Calculated properties

Compound, System, Functional, Remark, Result
"stepped Si(001)-(2×1) with rebonded SB steps, H-terminated except at the reaction site", "reaction SiH3* + H* → SiH2* + H2(g) (elimination from an adsorbed fragment; the group's H leaves with the other site's H) at two neighbouring rebonded atoms at a step's foot (Si-SiH3 and Si-H), cell cross-section 4.73 nm² parallel to the surface", transition-state theory on RPBE//r2SCAN+rVV10, not checked against measurements, "log k (base 10, s⁻¹), 400 °C -8.6; log k (base 10, s⁻¹), 600 °C -3.7; log k (base 10, s⁻¹), 800 °C -0.7; log k (base 10, s⁻¹), 1000 °C 1.5"
clean NiAl(110), "surface Ni atom (bonded to H, 6 Al and 4 Ni, and to Al of the adsorbate; 0.1 Å above the adsorbate-free surface's top heavy atom; one of 2 alike) beside intact adsorbed AlH3(NMe3), adsorption density 1.08 nm⁻²", r2SCAN+rVV10, -, bond distance R(Ni–H) 1.54 Å; minimum Ni–Al bond length 2.47 Å; length of the longest nickel–aluminum bond 2.58 Å; shortest Ni–Ni bond length 2.87 Å; longest Ni–Ni bond 3.00 Å; Ni–Al(ads) bond length 2.41 Å
pristine Mo(110), "reaction MoCl5 → MoCl4* + Cl* at a full inhibitor layer of pentanenitrile (bound by BuCN → C5H8N* + ½ H2; 2.6 per nm²), A = 1.54 nm², P = 10 Pa", transition-state theory on rev-vdW-DF2//r2SCAN+rVV10, "not checked against measurements; other bonds change too; the product can fall back, so it assumes a further step that takes 1 s; with estimated vibrations", "log10 of the net rate per site in s⁻¹ at 250 °C, for this reaction in the absence of competing ones 3.5; log10 of the net rate per site in s⁻¹ at 400 °C, for this reaction in the absence of competing ones -0.4; log10 of the net rate per site in s⁻¹ at 550 °C, for this reaction in the absence of competing ones -2.9"
a shorted capacitor of wurtzite AlN (0001) between SrO-ended SrIrO3(001) electrodes, "8 cation planes thick, cubic perovskite SrIrO3 strained to fit the film, abrupt single-domain model", r2SCAN+rVV10, "not checked against measurements; an electrode reconstructed; carriers spilled into the film in r2SCAN+rVV10, so barriers and fields reflect a pinned band edge, not the interface", normal component of the electric field within the film (negative if directed against the polarisation) -17.6 MV/cm
hydroxylated m-HfO2(-111) with terminal and bridging OH coverages of 2.3 and 2.3 nm⁻², "Mo atom (bonded to 6 C) of intact adsorbed Mo(CO)6, adsorption density 0.76 nm⁻²", r2SCAN ΔSCF on r2SCAN+rVV10 geometries, "its lab check passed, but had no case like this; its calibration, in a metal, may not carry over; a bond of the surface opens; less sure for a transition metal in a compound", "E_B(Mo 3d5/2) (adsorbate-free surface E_vac = 0, calibrated to one experimental line) 233.25 eV"
amorphous In2O3, "O atom (bonded to 3 In; 3.15 Å from the defect) at interstitial H (charge +1; as a hydroxyl; nearest metals In at 2.4 Å, In at 2.4 Å, In at 2.8 Å, In at 2.9 Å and In at 3.3 Å)", LAK on r2SCAN geometries, such values missed their lab check; a learned potential made the glass, electric quadrupole coupling constant C_Q of the O-17 nucleus 5.05 MHz
amorphous Ga2O3, "O atom (bonded to 3 Ga; 3.38 Å from the defect) at an O vacancy holding two H (charge +2; as one H on metal and a hydroxyl; the missing O was bonded to 3 Ga; nearest metals Ga at 1.8 Å, Ga at 1.9 Å, Ga at 2.4 Å, Ga at 3.1 Å and Ga at 3.5 Å)", r2SCAN meta-GGA, "not checked against measurements; a learned potential made the glass; without the cell's charged background, about 0.2 eV higher per unit of positive charge; with the core hole its sign may differ", "ΔE_B(O 1s, initial state) with respect to the pristine-film O average -0.06 eV; initial-state ΔBE(O 1s) vs. the same atom without the defect -0.08 eV"
the gas-phase ion-pair formation e⁻ + TaOF → TaF⁺ + O⁻ + e⁻, -, CCSD(T)//ωB97X-D3(BJ), not checked against measurements, 0 K thermochemical threshold energy 14.15 eV
gas-phase reaction Ba(OH)2 → Ba(OH) + OH, -, a collision-limit estimate on PBE0-D3(BJ), not checked against measurements, log10 of an upper bound on the high-pressure rate constant in s⁻¹ at 200 °C -30.2; log10 of an upper bound on the high-pressure rate constant in s⁻¹ at 300 °C -22.1; log10 of an upper bound on the high-pressure rate constant in s⁻¹ at 400 °C -16.3
"dehydrated amorphous SiO2 with strained, exposed Si sites and 1.4 free OH/nm²", "C atom (in C2H5; bonded to 2 H and C, and to Si of the surface) of reacted GaEt3 (split into C4H10Ga (on O) and C2H5 (on Si)), adsorption density 0.69 nm⁻²", PBEsol ΔSCF on r2SCAN+rVV10 geometries, "not checked against measurements; one small patch, and a learned potential made the glass; the surface is metastable, as it has a lower form; other products may be lower", "core-level C 1s binding-energy shift (relative to C bonded to 2 H, C and Ga in gaseous GaEt3) 0.79 eV"
Ru(CH3C(O)CHC(CH2)O)(acac)(CO)2 adsorbed on Ru(10-11), acac: acetylacetonate, r2SCAN+rVV10//rev-vdW-DF2, the same calculation in rev-vdW-DF2 missed its lab check, "formation energy (reference phases: Ru(s), CH4(g), H2O(g), H2(g)) 10.59 eV"
amorphous indium gallium oxide with an atomic In:Ga ratio of 1:2, nearest metal to an H on metal at interstitial H (charge -1), r2SCAN meta-GGA, such values missed their lab check; a learned potential made the glass; some sites include a lasting rearrangement of the glass; most sites probably have a lower form, "mean absolute ⁷¹Ga quadrupolar coupling constant C_Q over 4 sites where that atom is Ga 20.3 MHz; ⁷¹Ga nuclear quadrupole coupling constant C_Q (smallest absolute value, 4 sites with Ga in that position) 10.1 MHz; maximum magnitude of C_Q(⁷¹Ga) over 4 such Ga sites 29.7 MHz; std. dev. (1σ) of abs(C_Q) for ⁷¹Ga over 4 sites where the atom is Ga 8.8 MHz"